DFT results

compound; space group; case; theory; remark; result
amorphous In-Ga-Zn oxide (In:Ga:Zn = 5:1:3); -; O atom (neighbours Zn at 2.03 Å (which has 5 O), Zn at 2.06 Å (5 O), In at 2.08 Å (5 O), In at 2.32 Å (5 O)), defect-free, quenched sample 6, 1 eV broadening, energy scale calibrated to ZnO's measured peak; LAK with a full core hole on r2SCAN geometries; "such values missed their lab check; a learned potential made the glass"; "onset of the O K-edge absorption (where the cross-section reaches 0.25 Mb) 531.28 eV; centroid of the O K-edge absorption (over 528 to 548 eV) 538.52 eV; peak energy of the O K-edge absorption (1st of 4 peaks) 533.5 eV; peak energy of the O K-edge absorption (2nd of 4 peaks) 537.5 eV; peak energy of the O K-edge absorption (3rd of 4 peaks) 539.5 eV; peak energy of the O K-edge absorption (4th of 4 peaks) 544.5 eV"
PtSSe (S-Pt-Se from the top) on PtSe₂ in the AbC BcA stacking; -; sites lettered from the bottom, anions in capitals, strained to a common lattice; rev-vdW-DF2 with spin-orbit coupling; not checked against measurements; theoretical band gap 0.7 eV
silanol-terminated alpha-cristobalite SiO₂ (101) surface, 4.9 OH nm⁻², all single silanols; -; "etch step (*O)2SiF2 + HF(g) + NH3(g) → (*O)SiF3 + *OH + NH3(g) (HF breaking the Si-O back bond, with NH3 as the proton's relay; once the site has reacted with 1 HF), 1.63 nm² cell"; rev-vdW-DF2//r2SCAN+rVV10; "not checked against measurements; a proton is already shared or passed in the adsorbed state"; co-adsorption energy of both molecules before reaction (negative if bound) -1.65 eV
the transition state of the gas-phase ligand exchange RhCl3 + Ga(CH3)3 → Rh(CH3)Cl2 + Ga(CH3)2Cl; -; singlet path, step 2 of 2; ωB97X-D3(BJ); -; "magnitude of the imaginary frequency 73 cm-1; Rh-Ga distance (additional bond between the two reactants) 2.61 Å; Rh-Ga Mayer bond order (additional bond between the two reactants) 0.22; total Hirshfeld charge on the first reactant's atoms -0.13 e"
Ga-Zn-O in the amorphous phase (Ga:Zn at. ratio 1:2); -; "O atom (bonded to 2 Ga and 1 Zn; to 2 Ga and 2 Zn without the defect; 2.46 Å from the defect) at an O vacancy (charge +2; the missing O was bonded to 2 Ga and 2 Zn; nearest metals Zn at 2.1 Å, Ga at 2.5 Å, Ga at 2.6 Å, Ga at 2.6 Å and Zn at 2.7 Å)"; DFT-r2SCAN; "such values missed their lab check; a learned potential made the glass"; "quadrupole coupling C_Q of ¹⁷O 4.89 MHz; field-gradient asymmetry η 0.18"
amorphous Ga-Zn oxide (Ga:Zn = 1:1); -; "Zn atom (neighbours O at 1.92, 1.95 and 1.97 Å; H at 1.63 Å; nearest metal Ga at 3.09 Å; 1.63 Å from the defect) at an O vacancy holding one H (charge -1; as H on metal; the missing O was bonded to 1 Ga and 3 Zn; nearest metals Zn at 1.7 Å, Zn at 1.9 Å, Ga at 2.2 Å, Zn at 2.6 Å and Ga at 3.2 Å)"; DFT-r2SCAN; "not checked against measurements; a learned potential made the glass; metals trap two of the electrons; without the cell's charged background, about 0.2 eV higher per unit of positive charge; with the core hole its sign may differ"; "initial-state Zn 1s binding-energy shift (relative to its element's mean in the defect-free film) 0.11 eV; initial-state Zn 1s binding-energy shift (relative to the same atom without the defect) 0.20 eV"
interstitial Ni in amorphous La₂Hf₂O₇; -; charge -1, Fermi level at mid-gap, mean over cells' lowest sites; r2SCAN+rVV10 on r2SCAN geometries; "not checked against measurements; a learned potential made the glass"; "solution energy (against bulk Ni) 3.13 eV; solution energy (against a free Ni atom) -1.72 eV"
amorphous phase of In-Ga-Zn-O with 2:1:3 cation stoichiometry; -; O atom (bonded to 3 In and 1 Zn at 2.02 to 2.24 Å), defect-free, quenched sample 4; LAK on r2SCAN geometries; "such values missed their lab check; a learned potential made the glass"; quadrupole coupling C_Q of ¹⁷O 2.08 MHz
Ge(001) with an overlayer of GeO₂; -; "Ge atom (bonded to 1 H at 1.51 Å, 1 O at 1.78 Å and 2 Ge at 2.41 to 2.42 Å; bonded to the added H; 1.0 Å into the Ge from the interface) at interstitial H (charge -1; 0.1 Å into the amorphous GeO2 from the interface) in a stack"; HSE06 ΔSCF; "atoms' shifts narrowly missed their lab check; one small model of the interface; includes a wider rearrangement of the stack; atoms move off their sites"; core-level Ge 2p binding-energy shift (relative to the same atom without the defect) -0.85 eV
monocation [Au(NO₃)(OH)(H₂O)₂]⁺ in water solution; -; "square planar, singlet, ligand bound by 1 O; ligand, in any protonation state: nitrate"; B3LYP-D4/C-PCM with 12 explicit outer waters; -; "mean bond length from Au to the ligand's O 2.020 Å; mean bond length from Au to hydroxide 1.965 Å; mean bond length from Au to water 2.016 Å; number of hydrogen bonds donated to the outer waters 4; number of hydrogen bonds accepted from the outer waters 2"
Cr-substituted Pbca Hf₀.₅Zr₀.₅O₂ (antipolar orthorhombic), Cr/(all cations) = 12.5%, compensating O vacancy site fraction = 3.12%; -; stress-free, one quasi-random Hf14Zr14Cr4O62 cell; DFT-PBEsol; not checked against measurements; "shortest edge of the pseudocubic cell 5.001 Å; middle edge of the pseudocubic cell 5.024 Å; longest edge of the pseudocubic cell 5.180 Å"
the reaction Ru(Me-amd)2(CO)2* → Ru(CH3NC(CH3)NCH2)(Me-amd)(CO)2* + H* on Ru(10-15) precovered with 1.8 Me-amd per nm²; -; 1.69 nm² cell, Me-amd: N,N'-dimethylacetamidinate; optB88-vdW//rev-vdW-DF2; the same calculation in rev-vdW-DF2 missed its lab check on clean surfaces' barriers; "activation barrier from the adsorbed reactant 0.82 eV; energy of the transition state relative to the gas-phase reactant -3.28 eV"
dissociation of Mo(NH₃)Br* into MoBr* and NH₃* on Mo/N-terminated β-Mo₂N(001); -; -; rev-vdW-DF2; "this method puts whole depositions too far uphill; the program warned about an electronic state"; reaction energy (each species adsorbed separately) -0.02 eV
ferroelectric orthorhombic hafnium oxide; -; O–Si complex (Oᵢ–Si_Hf), charge 0, C1 symmetry, local vibrational mode: the only one, mainly a stretch of O-O; PBEsol at r2SCAN's lattice; "its lab check passed, but had no case like this; the structure may be metastable in r2SCAN"; harmonic wavenumber 1004 cm-1
α-gallium oxide; -; Si at an interstitial site (Siᵢ), charge +4, no free-carrier scattering, 1e20 defects/cm³; PBEsol (partly with r2SCAN force constants) + T-matrix and Boltzmann transport; "the same calculation in r2SCAN missed its lab check on dopants that give free carriers; the defect's scattering is probably a little low"; "mean phonon-defect scattering rate from the force-constant change alone (1.5 THz) 16 ns⁻¹; mean phonon-defect scattering rate from the force-constant change alone (2 THz) 53 ns⁻¹; mean phonon-defect scattering rate from the force-constant change alone (3 THz) 300 ns⁻¹; mean phonon-defect scattering rate from the force-constant change alone (4 THz) 170 ns⁻¹; mean phonon-defect scattering rate from the force-constant change alone (6 THz) 210 ns⁻¹; mean phonon-defect scattering rate from the force-constant change alone (8 THz) 250 ns⁻¹"
In-Zn-O in the amorphous phase (In:Zn at. ratio 1:2); -; "Zn atom (neighbours O at 1.92, 1.98 and 2.00 Å; H at 1.60 Å; nearest metal Zn at 2.69 Å; 1.6 Å from the defect) at an O vacancy holding one H (charge -1; as H on metal; the missing O was bonded to 1 In and 3 Zn; nearest metals Zn at 1.9 Å, Zn at 2.1 Å, In at 2.3 Å, Zn at 2.4 Å and Zn at 2.8 Å)"; LAK ΔSCF on r2SCAN geometries; "not checked against measurements; a learned potential made the glass; it may ionize in a larger cell; metals trap two of the electrons, and in HSE06 such forms are almost never as stable as charge +1; without the cell's charged background, about 0.2 eV higher per unit of positive charge"; core-level Zn 2p binding-energy shift (relative to its element's mean in the defect-free film) 0.18 eV
Ga at the As site near the interface of pseudomorphic In₀.₅Ga₀.₅As on an InP(001) substrate; -; 1.0 Å into the In0.5Ga0.5As from interface 1, at a site bonded to 1 Ga + 3 In; TASK; "one site in one model; shallow levels aren't counted"; "stable charge with the Fermi level at the VBM of In0.5Ga0.5As 0.00 e; stable charge with the Fermi level at the CBM of In0.5Ga0.5As -2 e"
gaseous AsMe2(OtBu); -; name: (tert-butoxy)dimethylarsine; ωB97M-V//ωB97X-D3(BJ); "not checked against measurements; the ion is at best metastable"; "adiabatic electron affinity -0.62 eV; anion vertical detachment energy 1.20 eV"
RuSi; Pm-3m; Al migration by the vacancy mechanism, on Si's site, paired with a vacancy of Si; DFT-r2SCAN; -; "Bader charge of Al (at the transition state) 2.01 e; magnetic moment of Al (at the transition state) 0 μB; relaxation volume (at the transition state) 1.1 Å³; shortest Al-Ru distance (at the transition state) 2.28 Å"
amorphous phase of In-Ga-Zn-O with 1:1:4 cation stoichiometry; -; Zn atom (bonded to 4 O at 1.94 to 2.02 Å) (the lower in coupling of 2 such), defect-free, quenched sample 6; LAK on r2SCAN geometries; "such values missed their lab check; a learned potential made the glass; the sign means little, as η is near 1"; quadrupole coupling C_Q of ⁶⁷Zn -12.2 MHz
Al(CH₃)₂ClF* → Al(CH₃)₂F* + Cl* on D0₂₃-ZrAl₃(110), Al-terminated; -; -; harmonic transition-state theory on r2SCAN+rVV10//rev-vdW-DF2; "the same calculation in rev-vdW-DF2 missed its lab check on barriers; the barrier may be too low, as DFT didn't follow the whole path"; "log10 of the forward rate constant in s⁻¹ (200 °C) 6.6; log10 of the forward rate constant in s⁻¹ (300 °C) 7.6; log10 of the forward rate constant in s⁻¹ (400 °C) 8.3; log10 of the backward rate constant in s⁻¹ (300 °C, per site at unit coverages) 6.6"
In-Ga-O in the amorphous phase (In:Ga at. ratio 1:2); -; "O atom (bonded to 2 In and 2 Ga; 2.46 Å from the defect) at an O vacancy holding one H (charge -1; as H on metal; the missing O was bonded to 1 In and 2 Ga; nearest metals Ga at 1.6 Å, In at 1.7 Å, Ga at 2.1 Å, Ga at 3.2 Å and Ga at 3.8 Å)"; LAK on r2SCAN geometries; "such values missed their lab check; a learned potential made the glass; metals trap two of the electrons, and in HSE06 such forms are almost never as stable as charge +1"; quadrupole coupling C_Q of ¹⁷O -2.51 MHz
zero-bias MIM junction of FE ZrO₂(001) (Pca2_1) with W(110) on both sides; -; 8 cation planes thick, bcc W strained to fit the film, abrupt single-domain model, polarization counted from cubic fluorite, with 1/2 F added for each outermost cation at its top interface, polarized toward the top interface; r2SCAN+rVV10; not checked against measurements; out-of-plane electric field in the film (negative if it opposes the polarization) 0.9 MV/cm
diamond-cubic germanium; -; Si–Bi complex (SiGe–BiGe), at the measured lattice, charge +1, atom: Bi with 1 Si at 2.64 Å and 3 Ge at 2.69 Å, part of the defect; HSE06 ΔSCF on r2SCAN geometries; "such values missed their lab check, which had only other elements; one k-point can split like atoms by about 0.3 eV; the frozen core may make Bi's shifts too large"; core-level Bi 4f binding-energy shift (relative to Bi on Ge's site at charge +1) 0.03 eV
S_Ti in TiSi₂(131) (C54 phase, Si/Ti termination, site depth 2.8 Å); -; axes a < b < c, S relaxes off the site; RPBE on rescaled rev-vdW-DF2 geometries; "the same calculation in rev-vdW-DF2 missed its lab check on pure metals; metastable, as a structure with a displaced host atom lies lower"; "substitution energy (S taken from gaseous H2S minus H2, Ti returned to solid Ti) 3.98 eV; segregation energy (from the like site 4.6 Å deep, negative if this site is favored) 0.09 eV"
tetragonal (P42/nmc) Hf0.25Zr0.75O2 with Mg on 3.12% of the cation sites and compensating vacancies on 1.56% of the O sites; -; stress-free, one quasi-random Zr24Hf7MgO63 cell; DFT-HSE06; the same calculation in r2SCAN+rVV10 missed its lab check; "mean static permittivity (at fixed strain) 56.7; lowest principal static permittivity (at fixed strain) 19.1; middle principal static permittivity (at fixed strain) 74.1; highest principal static permittivity (at fixed strain) 76.7"
hydroxylated hexagonal La2O3(0001), with 10.0 OH per nm²; -; "surface O atom (bonded to O and 5 La; 3.5 Å below the adsorbate-free surface's top heavy atom) beside reacted F2 (split into 2 × F (on La)), coverage 0.83 per nm²"; r2SCAN on r2SCAN+rVV10 geometries; "one of several forms of this termination; the surface is metastable, as it has a lower form; other products may be lower; a little less sure, as it converged slowly"; Bader charge of O (with the core hole, counting its charge) -0.45 e
HZO; Cmmm, #65; Cd substitutional on Zr (CdZr); DFT-HSE06; this charge state isn't settled; "distance from the Cd atom to its nearest neighbour, O (charge +2) 2.11 Å; displacement of the Cd atom from the lattice site (charge +2) 0.25 Å; distance from the Cd atom to its nearest neighbour, O (charge +1) 2.08 Å; displacement of the Cd atom from the lattice site (charge +1) 0.45 Å; distance from the Cd atom to its nearest neighbour, O (charge -2) 2.21 Å; displacement of the Cd atom from the lattice site (charge -2) 0.01 Å"
F_i in a-In-Ga-O (In:Ga = 1:1); -; mean over sites; HSE06 (relaxed in HSE06); "a learned potential made the glass; not checked against measurements; a lower hop is often missed; one hop doesn't show how mobile it is"; lowest single-hop barrier (charge -1, F moves to another place) 1.01 eV
intact Si-O bond near the interface of amorphous SiO₂ on (2̄01) β-Ga₂O₃; -; 1.7 Å into the amorphous SiO2 from interface 1, total charge 0, reaction: Si-O + H2 → Si-H + H-O; HISS; "one path at one site in one model; the bonds that change differ from those named; an end point may not be fully relaxed; more than one step, with one saddle converged; not checked against measurements"; energy of the transition state relative to the neutral site alone and H2 in the gas 1.84 eV
dissociation of adsorbed CH₃CHCH₂ into adsorbed CH₂CHCH₂ and H on Ir(100); -; -; harmonic transition-state theory on r2SCAN+rVV10//rev-vdW-DF2; the same calculation in rev-vdW-DF2 missed its lab check on barriers; "log10 of the forward rate constant in s⁻¹ (200 °C) 10.7; log10 of the forward rate constant in s⁻¹ (300 °C) 11.0; log10 of the forward rate constant in s⁻¹ (400 °C) 11.2; log10 of the backward rate constant in s⁻¹ (300 °C, per site at unit coverages) 4.7; log10 of the reaction probability per collision from the gas (300 °C) 0.0"
wurtzite AlN; P63mc; Sc on Al's site next to a vacancy of Al, net spin 1 μB at charge -2 and 0 μB at charge -3, in a metastable form at charge -2; DD-r2SCAN; such barriers missed their lab check, and real ones can be far lower; "classical capture barrier from the configuration-coordinate curves (electron capture at charge -2) 1.78 eV; Marcus capture barrier (electron capture at charge -2) 1.70 eV; Marcus capture barrier (hole capture at charge -3) 1.71 eV"